Computed values

HSE06@PBE predicts that In3Y2BP6 (Cm, no. 8) has a calculated band gap of 0.92 eV.
MACE-MPA-0 (machine-learned potential) predicts that cesium niobate (P4mm, no. 99) has an E_form of -2.52 eV per atom.
PBE+U predicts that rubidium potassium iron fluoride (RbK2FeF5) (P4/mbm, no. 127) has an average volume per atom of 19.0 Å3/atom.
r2SCAN meta-GGA predicts that Sc2AlN3 (P-3m1) (-1.6% uniaxial strain along [0001]) has an average volume per atom of 10.3 Å3/atom.
PBE+D3(BJ) gives Sb2SeTe2 (R3m, no. 160) a second-order elastic constant C33 of 53.51 GPa, a second-order elastic constant C44 of 37.63 GPa and a Poisson's ratio (Voigt–Reuss–Hill average) of 0.241.
BLYP predicts that LuSe (P63mc) (remark: doubtful: it includes the strain energy of another functional's geometry) has an energy difference ΔE vs. the rock salt (B1) structure of 288.1 meV per atom.
LAK predicts that Ta4CN3 (Cmmm, no. 65) has a density of states N(E) averaged over approximately EF ± 0.2 eV of 0.306 states/eV per atom.
GLLB-SC gives a 2D slab of GaBCO an orientationally averaged effective hole mass (harmonic average) of 0.395 m₀.
r2SCAN meta-GGA gives Li2TaNbO6 (R3) an average volume per atom of 10.5 Å3/atom.
MACE-MPA-0 (machine-learned potential) predicts that indium gallium phosphide (In3GaP4) (Cm, no. 8) (remark: without LO-TO splitting) has an ω_max(Γ) of 331 cm⁻¹.
DFT (PBEsol) gives Cd2SO (P4/mmm, no. 123) (+0.5% isotropic strain within the (110) plane) a density of states N(E) averaged over approximately EF ± 0.2 eV of 0.014 states/eV per atom, a strain energy Es of 0.441 meV per atom and a ⟨σ∥⟩ (tension positive) of 0.856 GPa.
r2SCAN meta-GGA gives AgInO3 (R3m) a density of states N(E) averaged over approximately EF ± 0.2 eV of 0.267 states/eV per atom.
DFT (PBE) gives gallium aluminum arsenide (GaAlAs2) (P3m1, no. 156) (+3.6% isotropic strain within the (0001) plane) an electron effective mass m* of 0.04 m₀.
r2SCAN meta-GGA predicts that ilmenite silver antimonate (R-3, no. 148) (remark: doubtful) has an orientationally averaged effective hole mass (harmonic average) of 1.937 m₀.
BKS (force field) predicts that α-cristobalite silica has a structural energy difference relative to the P1 form of -163.6 meV per atom.
DFT (PBE) predicts that In2Ga2AlSb5 (R3m) has a softest optical mode frequency at q = 0 (negative if unstable) of 27.10 cm⁻¹.
HSE06 hybrid DFT predicts that tin silicide (SnSi5) (P3m1, no. 156) (-1.2% isotropic strain within the (0001) plane) has a calculated band gap of 0.58 eV.
r2SCAN meta-GGA predicts that cobalt silver silicide (CoAgSi2) (Pmc21, no. 26) (remark: doubtful: it includes the strain energy of another functional's geometry) has an E_form of 0.00 eV per atom.
PBE+D3(BJ) predicts that intermetallic AuIn (Pm-3m, no. 221) has an average volume per atom of 20.4 Å3/atom.
PET-OMat-S (machine-learned potential) gives tantalum tungsten molybdenum phosphide (TaWMoP3) (Amm2, no. 38) (remark: without LO-TO splitting) an ω_max(Γ) of 424 cm⁻¹.
DFT (PBEsol) gives NbPtSi (F-43m) a bulk modulus K of 194 GPa.
r2SCAN meta-GGA predicts that AlCl3 (C2/m) (at 4 GPa) has an electron effective mass m* of 0.73 m₀.
DFT (PBEsol) gives B4N2AsP (P1, no. 1) (+2% uniaxial strain parallel to [001]) a cell parameter a of 3.260 Å, a lattice constant b of 5.117 Å, a unit cell dimension c of 5.618 Å, a calculated density of 3.616 g/cc, a mean nearest-neighbour distance of 1.622 Å and a minimum first-shell distance around P of 1.894 Å.
rigid-ion Morse (force field) gives magnesium zinc oxide (Mg3Zn5O8) (Pm, no. 6) (Pm ordering, 54% unlike pairs) an energy relative to the Pm ordering with 46% unlike pairs of -0.652 meV per atom.
DFT (PBE) gives η2-CuAl a minimum first-shell distance around Al of 2.410 Å and a maximum distance from Al to its first-shell neighbors of 3.087 Å.
HSE06@PBE predicts that Ga2CS (P3m1, no. 156) ((0001) in-plane biaxial strain of +3%, no out-of-plane cell relaxation) has a calculated minimum direct band gap of 1.599 eV.
DFT (PBE) gives barium tin titanium oxide (BaSnTi2O6) (P4mm, no. 99) a calculated band gap of 1.23 eV.
DFT (PBEsol) gives ZrSi2O6 (C222) a calculated band gap of 5.05 eV.
DFT (PBEsol) gives scandium gallium nitride (ScGaN2) (P3m1, no. 156) (P = 5 GPa) an orientationally averaged effective hole mass (harmonic average) of 2.199 m₀, a G_Hill of 55.90 GPa, a Hill-averaged Young's modulus of 151.6 GPa, a second-order elastic constant C11 of 279.2 GPa and a second-order elastic constant C12 of 142.7 GPa.
MEAM (force field) gives MnFeNi2 (Pmmm) an average volume per atom of 11.6 Å3/atom.
DFT (PBEsol) predicts that magnesium zinc oxide (MgZnO2) (P3m1, no. 156) (-1% isotropic strain within the (10-10) plane) has a static dielectric constant of 16.2.
MACE-MPA-0 (machine-learned potential) gives lead zinc selenide (PbZnSe2) (R-3m, no. 166) an average volume per atom of 24.1 Å3/atom.